Calculated properties

HSE06@PBE run on CdI2-type Se₂Sn, sheet, 1 ML finished: valence band maximum below the vacuum level = 6.40 eV
MACE-MPA-0 (machine-learned potential) run on rock-salt ThN (Fm-3m), (001) surface, 5.1 Å film finished: surface energy = 0.83 J m-2
r2SCAN run on Ba₃O₁₂Sn₂SrZr₂ (I4mm, tetragonal) finished: average electron effective mass = 0.33 m_e
r2SCAN run on BaCeF₂O₂ (112̄0) (R3m, rhombohedral), 4.1 Å slab finished: valence band maximum below the vacuum level = 5.37 eV
WC run on CoCu (001) (P2/m, monoclinic), 12.1 Å slab finished: magnetic moment = 0.81 Bohr magnetons per atom
PET-OMAD-S (machine-learned potential) run on Ga₂SSeTe₂Tl₂ (Pm, monoclinic) finished: max. Γ phonon freq. (computed cell) = 325.7 1/cm
SevenNet-0 (machine-learned potential) run on Ge₂LaNbO₈ (I4̄m2, tetragonal) finished: bulk elastic modulus = 158 GPa
PBE run on ordered Zr₀.₅Ti₀.₅N (R3̄m, rhombohedral), neutral Zr antisite on the Ti site, supercell of 32 atoms finished: DOS near EF (about ±0.4 eV) = 0.370 states/eV per atom
HSE06@PBE run on Br₂Na₄O (001) (I4/mmm, tetragonal), 7.3 Å slab finished: valence band maximum below the vacuum level = 5.47 eV
PBEsol+D3(BJ) run on niningerite (MgS), (110) face, 20.1 Å slab finished: valence band maximum below the vacuum level = 5.06 eV
PBE run on ordered ZnS₀.₅Se₀.₅ (R3m, rhombohedral) finished: calculated minimum vertical band gap = 1.548 eV
PET-OMat-S (machine-learned potential) run on MoSi2-type PdTi₂ (100), 7.7 Å slab finished: surface energy = 2.03 J m-2
PBE+D3(BJ) run on PtTe₂ (P3̄m1, trigonal), neutral interstitial Pt, supercell of 27 atoms (remark: doubtful: the average over energy may be far from the value at the Fermi level itself, and can even change the other way) finished: DOS near EF (about ±0.4 eV) = 0.447 states/eV per atom
PBE+D3(BJ) run on ordered MoS₀.₅Se₁.₅ (P6̄m2, hexagonal) finished: unit-cell parameter a = 3.244 Å, length of lattice vector c = 25.13 Å
PBE run on α-cristobalite-like CO2 (P41212), (001) surface, 9.9 Å film finished: average nearest-neighbor distance = 1.339 Å, extent of the slab's atomic coordinates along the surface normal = 9.980 Å, shortest interatomic distance d_min = 1.185 Å
PBE run on cubic AlSb (110), 6.6 Å slab finished: electron affinity (EA) = 4.66 eV [experiment: electron affinity = 3.65 eV (single crystal, (110) face, photoelectric threshold minus gap)]
LDA run on scotlandite (O₃PbS) (remark: doubtful: it includes the strain energy of another functional's geometry) finished: enthalpy of formation = -1.66 eV per atom [experiment: O3PbS (phase not stated): formation enthalpy = -669.9 kJ/mol (298 K)]
PBE run on orthorhombic Co₂P (remark: doubtful: it includes the strain energy of another functional's geometry) finished: enthalpy of formation = -0.48 eV per atom [experiment: formation enthalpy = -179.9 kJ/mol (anti-PbCl2 type, from red phosphorus)]
PBE+rVV10L run on MgP2TiS6 (C2), sheet, 2 layers (remark: not the ground state) finished: D(EF) = 0.347 states/eV per atom, spin polarisation near the Fermi level = 48.99 %, largest atomic spin magnetic moment = 1.236 Bohr magnetons
WC run on ordered BiBr₂.₅Cl₀.₅, sheet (remark: doubtful) finished: electron affinity (EA) = 4.36 eV
MACE-MPA-0 (machine-learned potential) run on C₂SiV (P6₃mc, hexagonal), neutral Si antisite on the C site (next to 3 Si and 1 V), supercell size: 32 atoms, reference: pure elements finished: E_f = 2.12 eV
PBEsol run on ordered In₀.₂₅Al₀.₇₅ (Pmmm, orthorhombic) finished: DOS near EF (about ±0.4 eV) = 0.422 states/eV per atom
HSEsol run on In2GaAs3 (P3m1), (11-20) surface, 10.7 Å film finished: electron affinity (EA) = 4.13 eV
rSCAN run on CsLiS (112̄0) (P6₃/mmc, hexagonal), 8.5 Å slab finished: valence band maximum below the vacuum level = 3.85 eV
PBEsol run on HfO₈Si₂Sn (I4̄m2, tetragonal), neutral O-site vacancy (2-fold site), supercell of 36 atoms finished: largest displacement of a host atom = 0.274 Å
PBE run on Ir2GeSi (P21), (100) surface, 14.5 Å film finished: average nearest-neighbor distance = 2.493 Å, extent of the slab's atomic coordinates along the surface normal = 13.04 Å, shortest interatomic distance d_min = 2.384 Å
PBEsol run on HfN₂Ti₂Zr (Cmmm, orthorhombic) finished: average volume per atom = 13.7 Å3/atom
HSE06@PBE run on Cd3SSe2 (I-4m2), (100) surface, 8.6 Å film finished: calculated minimum vertical band gap = 2.206 eV
r²SCAN+D3(BJ) run on PbHgSe2 (R3m), sheet, 2 layers finished: cleaving energy = 0.30 J m-2
HSE06@PBE run on ordered Ge₀.₅Si₂.₅N₄ (I4̄, tetragonal), Si-site Hf (site 1 of 2), 1 of 10 replaced finished: calculated maximum bandgap in the neighbourhood of the Fermi energy = 4.700 eV, calculated energy gap between occupied and unoccupied states = 4.700 eV
r2SCAN run on PdScZn (Cmcm, orthorhombic) finished: DOS near EF (about ±0.2 eV) = 0.563 states/eV per atom
PET-MAD-S 1.6 (machine-learned potential) run on MoO₆Re (P4mm, tetragonal), Mo-site Nb, 1 of 4 replaced finished: substitution energy = -2.20 eV